First-principles data

CsRbHCl [R3m, No. 160] | PBEsol | bulk modulus 12 GPa
VW [Fd-3m], -0.75% biaxial strain in the (111) plane | WC | electronic density of states near the Fermi level (within about 0.2 eV) 0.897 states/eV per atom | average electron speed at the Fermi level 5.099 10⁵ m/s